GAM predicts that Al3 Co3 W2 (P4mm, tetragonal) has a density of states N(E) averaged over approximately EF ± 0.2 eV of 1.024 states/eV per atom.